GAM gives the (001) surface of VNbO4 (C2/m) (12.5-Å-thick slab) a DOS within ~0.2 eV of EF of 0.572 states/eV per atom, a spin polarization around the Fermi energy of 100 % and a maximum site-projected spin moment of 1.901 Bohr magnetons.

r²SCAN gives a Ge-on-Ga substitution (next to 4 Sb) in ordered In0.5Ga0.5P0.25Sb0.75 (Amm2) (1-in-8 replacement) an a of 4.374 Å, a length of lattice vector b of 8.781 Å, a unit-cell parameter c of 12.41 Å, a ⟨d⟩ from the doped site to its 4 NNs of 2.656 Å and a lattice volume change on a per-atom basis of 0.715 %.

HSE06 predicts that the (100) surface of InGa3Al2As6 (C2) (18.2 Å film) has an E_vac − E_VBM of 5.49 eV.

r²SCAN gives ordered AlP0.4Sb0.6 (I-4m2) a calculated maximum bandgap in the neighbourhood of the Fermi energy of 1.034 eV and a calculated E_LUMO − E_HOMO of 1.034 eV.

WC gives ordered Sn0.5Si0.25Ge0.25O2 (C2) (remark: doubtful: it includes the strain energy of another functional's geometry) a ΔEf of -1.77 eV/atom.

HSE06 predicts that RhAl3 (P42/mnm) has a DOS within ~0.4 eV of EF of 0.156 states/eV per atom.

r²SCAN+SOC predicts that a neutral Ca vacancy in Ca2Rh3AlSi4 (P-4m2) (30-atom cell) has a DOS within ~0.4 eV of EF of 0.487 states/eV per atom.

GGA-PBEsol gives a neutral P vacancy (site 4 of 4) in HfZr3P4 (P3m1) (32-atom cell, from the pure elements) a ΔEf of 4.00 eV.